Computed values

GaAlPSb (P3m1) was studied in PBEsol (remark: without LO-TO splitting), where its top zone-centre optical mode equals 416 cm^-1.

Within MACE-MPA-0 (machine-learned potential), SnInAu₂Sb₂ (R3m, #160) (remark: doubtful: it relaxed to a cell whose proportions differ from the given one's by over 8%; without LO-TO splitting) is found to have a top zone-centre optical mode of 117 cm^-1.